ZrCu2Sn (P63/mmc), (10-10) surface, 7.4 Å film
functional: HSE06 hybrid DFT
DOS near EF (about ±0.2 eV): 0.366 states/eV per atom

Cu1 Pt1 Sb1(110) slab (F-43m), 8.6 Å film
functional: r2SCAN meta-GGA
DOS near EF (about ±0.2 eV): 0.486 states/eV per atom